Calculated properties

We ran r²SCAN+rVV10 on Tl₃OF (space group #11) and found that its average QTAIM atomic volume of Tl is 30.6 Å^3, its average QTAIM atomic volume of O is 14.9 Å^3 and its average QTAIM atomic volume of F is 14.8 Å^3.
When Ra4Fe2S4I5 (space group I4/m) is calculated with r²SCAN+rVV10, the average QTAIM atomic volume of Ra is 31.5 Å^3, the average QTAIM atomic volume of Fe is 11.4 Å^3, the average QTAIM atomic volume of S is 28.8 Å^3 and the average QTAIM atomic volume of I is 50.3 Å^3.